First-principles data

wurtzite aluminium nitride, Va_N-S_N, charge -1, spin 1/2, about C1 symmetry, nucleus: Al with 3 N at 1.93 to 1.95 Å, 2.91 Å from the atom with the most spin
functional: r2SCAN on HSE06 geometries
remark: the isotropic part lacks core polarization
²⁷Al Fermi contact coupling A_iso: 190 MHz
²⁷Al anisotropic hyperfine constant b (A∥ = a + 2b): 15.1 MHz

α-Al2O3 [R-3c], Ca on Al's site, charge +2, spin 3/2, about C3 symmetry, nucleus: Al with 6 O at 1.80 to 2.13 Å, 2.13 Å from the atom with the most spin, mean of 3 alike
functional: r2SCAN on HSE06 geometries
remark: the ground state is unsure; the isotropic part lacks core polarization
²⁷Al Fermi contact coupling A_iso: -6.51 MHz
²⁷Al anisotropic hyperfine constant b (A∥ = a + 2b): 0.16 MHz